Calculated properties

| compound | space group | case | theory | remark | result |
|---|---|---|---|---|---|
| (11-20) CoNi3 surface | #187 | 3.7 Å film | hybrid DFT (HSE06) | doubtful: the cells may be in different spin or electronic states, so their differences needn't come from the stated change | WF 4.23 eV |
| (100) Ag2Au3In2 surface | #12 | 11.8 Å film | BEEF-vdW | - | electronic density of states near the Fermi level (within about 0.2 eV) 0.279 states/eV per atom |
| (110) CaLa3Pt2 surface | #26 | 4.3 Å film | hybrid DFT (HSE06) | doubtful: it includes the strain energy of another functional's geometry | surface energy γ 0.66 J m-2 |
| (111) L12 Fe3Ni surface | - | 8.0 Å film | DFT (PBEsol) | - | electronic density of states near the Fermi level (within about 0.2 eV) 1.329 states/eV per atom; spin polarization around the Fermi energy -19.38 %; largest local magnetic moment (spin contribution) 2.600 Bohr magnetons |
| Ni2Pt2Si3Ti | #3 | - | DFT (r2SCAN) | - | volume per atom 13.2 Å3/atom |
| ordered CoSbTe0.5S0.5 | #4 | - | DFT (r2SCAN) | - | mean S–neighbor distance (4 nearest neighbors) 2.474 Å; mean Te–neighbor distance (4 nearest neighbors) 2.553 Å |
| (11-20) AuHf4N2Sn surface | #187 | 4.8 Å film | optPBE-vdW | - | electronic density of states near the Fermi level (within about 0.2 eV) 0.625 states/eV per atom |
| La2Au3Al4Si2 | Cmmm | neutral La interstitial, 33-atom cell | DFT (r2SCAN) | - | maximum host-atom displacement 0.274 Å |